DFT results

non-crystalline InGaZnO₄ carrying 6.9 OH per nm² of surface, C atom (in C3H10NOSn; bonded to 3 H and N; one of 2 alike) of the adsorbed product of the step O-SnMe(NMe2)2* + H2O → O-SnMe(NMe2)(OH)* + HNMe2 (earlier: SnMe(NMe2)3 binds at O-H and loses NMe2 as HNMe2), coverage 0.86 × 10¹⁴ cm⁻²
functional: HSE06 ΔSCF on r²SCAN+rVV10 geometries
remark: not checked against measurements; one small patch, and a learned potential made the glass; the surface is metastable, as it has a lower form; the product may have lower forms
core-level C 1s binding-energy shift (relative to C bonded to 3 H and N in gaseous SnMe(NMe2)3): -0.16 eV

unpassivated germanium (100) in the p(2×2) tilted-dimer structure, C atom (bonded to O and 2 Co) of intact adsorbed dicobalt hexacarbonyl tert-butylacetylene, coverage 0.78 × 10¹⁴ cm⁻²
functional: PBEsol ΔSCF on r²SCAN+rVV10 geometries
remark: not checked against measurements; partly dissociated, with a bond stretched by over 18%; less sure, as electrons probably drifted into a level that the hole pulls down
core-level C 1s binding-energy shift (relative to C bonded to O and Co in gaseous CCTBA, a mean over 6 such atoms): -1.86 eV

pristine MgO(100), C atom (bonded to 3 H and C; one of 4 alike) of intact adsorbed Hf(NEtMe)4, coverage 0.71 × 10¹⁴ cm⁻²
functional: PBEsol ΔSCF on r²SCAN+rVV10 geometries
remark: not checked against measurements
carbon 1s core-electron binding energy shift (ΔCEBE) from the C site with 3 H and one C as bonded neighbours in an isolated TEMAH molecule: -0.85 eV

Si0.5Ge0.5(100)-(2×1), with one Cl on each dimer atom, C atom (in C2H5; bonded to 3 H and C) of reacted AlEt3 (split into C4H10AlCl (with Cl from the slab, with no bond to the surface) and C2H5 (on Si)), coverage 0.82 per nm²
functional: PBEsol ΔSCF on r²SCAN+rVV10 geometries
remark: not checked against measurements; one random arrangement of the alloy; other products may be lower
EB(C 1s) − EB(C 1s of C bonded to 3 H and C in gaseous AlEt3): -0.72 eV

nitrided SiO₂ on the 4H-SiC{0001} faces, C atom (bonded to 4 Si at 1.87 to 1.90 Å; 2.4 Å from the defect's centre; 3.3 Å into the 4H-SiC from the interface at the C face (000-1) of 4H-SiC) at interstitial H (charge 0; spin moment 1 μB; 2.1 Å into the 4H-SiC from the interface at the C face (000-1) of 4H-SiC) in a stack
functional: HSE06 ΔSCF
remark: atoms' shifts narrowly missed their lab check; one small model of the interface; the mean of any spin-split line
ΔBE (C 1s, same atom, with defect minus without): -0.20 eV

clean CoSi₂(111) surface with Si–Co–Si trilayer termination, C atom (bonded to 3 H and N; one of 4 alike) of intact adsorbed Hf(NEtMe)4, coverage 0.91 × 10¹⁴ cm⁻²
functional: r²SCAN ΔSCF on r²SCAN+rVV10 geometries
remark: not checked against measurements
core-level C 1s binding-energy shift (relative to C bonded to 3 H and N in gaseous Hf(NEtMe)4, a mean over 4 such atoms, after adding the adsorbate-free surface's work function): -0.11 eV
initial-state part of the C 1s shift (relative to C bonded to 3 H and N in gaseous Hf(NEtMe)4, a mean over 4 such atoms, after adding the adsorbate-free surface's work function): 1.92 eV
final-state (screening) part of the C 1s shift (relative to C bonded to 3 H and N in gaseous Hf(NEtMe)4, a mean over 4 such atoms, after adding the adsorbate-free surface's work function): -2.03 eV

hydroxylated α-Al₂O₃(0001) termination with 15.3 μ-OH/nm², C atom (in a molecule with no bond to the surface; bonded to 3 H and Pt; one of 3 alike) of intact adsorbed Pt(MeCp)Me3, coverage 0.73 × 10¹⁴ cm⁻²
functional: PBEsol ΔSCF on r²SCAN+rVV10 geometries
remark: not checked against measurements
core-level C 1s binding-energy shift (relative to C bonded to 3 H and Pt in gaseous Pt(MeCp)Me3): -0.70 eV

pristine Co(0001), C atom (in C5MoO5; bonded to O and Mo, and to 2 Co of the surface) of the adsorbed product of the step Mo(CO)6 → Mo(CO)5* + CO*, coverage 1.19 × 10¹⁴ cm⁻²
functional: r²SCAN ΔSCF on r²SCAN+rVV10 geometries
remark: not checked against measurements; the product may have lower forms
C 1s core-level shift (work function of the adsorbate-free surface added) with respect to C bound to O and Mo in gaseous molybdenum hexacarbonyl: -2.88 eV
initial-state part of the C 1s shift (relative to C bonded to O and Mo in gaseous hexacarbonylmolybdenum, after adding the adsorbate-free surface's work function): 0.25 eV
final-state (screening) part of the C 1s shift (relative to C bonded to O and Mo in gaseous hexacarbonylmolybdenum, after adding the adsorbate-free surface's work function): -3.13 eV

β-Si3N4(0001) with 6.0 NH2 and 6.0 NH per nm², C atom (in a molecule with no bond to the surface; bonded to 3 H and C; one of 6 alike) of intact adsorbed 2,2,6,6-tetramethyl-3,5-heptanedione (enol), coverage 0.67 per nm²
functional: r²SCAN ΔSCF on r²SCAN+rVV10 geometries
remark: not checked against measurements
core-level C 1s binding-energy shift (relative to C bonded to 3 H and C in gaseous Hthd, a mean over 6 such atoms): -1.17 eV
initial-state part of the C 1s shift (relative to C bonded to 3 H and C in gaseous Hthd, a mean over 6 such atoms): -0.22 eV
final-state (screening) part of the C 1s shift (relative to C bonded to 3 H and C in gaseous Hthd, a mean over 6 such atoms): -0.95 eV

pristine GaAs(110), C atom (bonded to O and 2 C, and to As of the surface) of intact adsorbed hexafluoroacetylacetone (enol), coverage 0.74 × 10¹⁴ cm⁻²
functional: PBEsol ΔSCF on r²SCAN+rVV10 geometries
remark: not checked against measurements
relative C 1s binding energy (zero at C bonded to O and 2 C in Hhfac vapour, 1.31, 1.36 and 1.52 Å from the neighbouring heavy atoms): -2.75 eV

monoclinic zirconium(IV) oxide (P2₁/c), interstitial H atom adjacent to C substituting for O (Hᵢ–C_O), charge +3, on the O site with 3 Zr at 2.05 to 2.16 Å, atom: C with 1 H at 1.09 Å, 2 O at 1.44 to 1.46 Å and 3 Zr at 2.24 to 2.77 Å, part of the defect
functional: PBEsol ΔSCF on r²SCAN geometries
remark: such values missed their lab check; less sure, as charge may have moved towards the hole
C 1s core-level binding energy shift relative to interstitial C in charge state +4: -4.78 eV

bare anatase TiO2(101), C atom (bonded to H, 2 C and Co; one of 5 alike) of intact adsorbed CoCp(CO)2, coverage 0.86 per nm²
functional: HSE06 ΔSCF on r²SCAN+rVV10 geometries
remark: not checked against measurements
core-level C 1s binding-energy shift (relative to C bonded to H, 2 C and Co in gaseous CoCp(CO)2): -0.40 eV

hydroxylated α-cristobalite SiO₂(101) (single silanols, 4.9 OH/nm²), C atom (in C10H15Sr; bonded to 3 C and Sr; one of 5 alike) of reacted Sr(C5Me5)2 (split into C10H15Sr (on O) and C10H16 (with H from the slab, with no bond to the surface)), coverage 0.61 × 10¹⁴ cm⁻²
functional: HSE06 ΔSCF on r²SCAN+rVV10 geometries
remark: not checked against measurements; other products may be lower
core-level C 1s binding-energy shift (relative to C bonded to 3 C and Sr in gaseous Sr(C5Me5)2): -0.26 eV

4H-carborundum, Ti substituting for Si adjacent to P substituting for Si (TiSi–PSi), 4H polytype, charge +1, on the Si site with 4 C at 1.88 to 1.89 Å, atom: C with 1 P at 1.78 Å, 2 Si at 1.90 Å and 1 Ti at 2.05 Å, 1.8 Å from the defect
functional: r²SCAN ΔSCF
remark: such values missed their lab check
C 1s BE shift referenced to the same crystallographic site in the pristine host: 0.58 eV
C 1s XPS chemical shift vs. the mean of all carbon sites in the defect-free crystal: 0.56 eV
initial-state term of ΔEB(C 1s) (defective minus perfect crystal, same site): 0.73 eV
final-state relaxation contribution to the C 1s BE shift from the perfect-lattice value at the same site: -0.15 eV

hydroxylated wurtzite ZnO(0001), with 5.6 bridging OH per nm², C atom (in C8H21N2Sn; bonded to 3 H and N; one of 4 alike) of the adsorbed product of the step O-H* + Sn(tBu)(NMe2)3 → O-Sn(tBu)(NMe2)2* + HNMe2, coverage 0.92 per nm²
functional: PBEsol ΔSCF on r²SCAN+rVV10 geometries
remark: not checked against measurements; the slab has an unscreened polarization field; the product may have lower forms
core-level C 1s binding-energy shift (relative to C bonded to 3 H and N in gaseous Sn(tBu)(NMe2)3): -2.34 eV

1 ML H(fcc)/Ru(0001), C atom (in C8H23N2Si; bonded to 3 H and C; 3.9 Å above the adsorbate-free surface's top heavy atom; one of 2 alike) of reacted SiH2(NEt2)2 (turned into C8H23N2Si (with H from the slab, on Ru)), coverage 0.63 × 10¹⁴ cm⁻²
functional: PBEsol ΔSCF on r²SCAN+rVV10 geometries
remark: not checked against measurements; other products may be lower; the hole is probably overscreened in this small cell
core-level C 1s binding-energy shift (relative to C bonded to 3 H and C in gaseous SiH2(NEt2)2, after adding the adsorbate-free surface's work function): -0.33 eV